Computed values

1. GaP2O2N3 (Pbam): hybrid DFT (HSE06) theoretical E_gap 4.59 eV
2. CuInZr2S6 (P2_1/m): r2SCAN+rVV10 shear modulus 24 GPa, Young's modulus of elasticity 62 GPa
3. La5Tl2 (C2/c): DFT (r2SCAN) formation energy per atom -0.33 eV/atom
4. Ba12Zn11Zr2SnS28 (Fmm2): HSEsol formation energy per atom -1.66 eV/atom